Computed values

C2H4AlCl4Cu (#33) was studied in r2SCAN+rVV10, where its Cu-site Vzz equals 5.42 ×10²¹ V/m², its EFG asymmetry parameter η at the Cu site equals 0.29, its Cu quadrupolar coupling constant CQ (absolute value) equals 28.8 MHz, its Cu NQR frequency ν_NQR (highest line) equals 14.6 MHz, its Al-site Vzz equals 1.29 ×10²¹ V/m² and its EFG asymmetry parameter η at the Al site equals 0.89.
Within r2SCAN+rVV10, Ba2Ca2Bi2S (#139) is found to have a Ba-site Vzz of -6.82 ×10²¹ V/m², an EFG asymmetry parameter η at the Ba site of 0.00, a Ba quadrupolar coupling constant CQ (absolute value) of 38.9 MHz, a Ba NQR frequency ν_NQR (highest line) of 19.4 MHz, a Ca-site Vzz of -4.96 ×10²¹ V/m² and an EFG asymmetry parameter η at the Ca site of 0.11.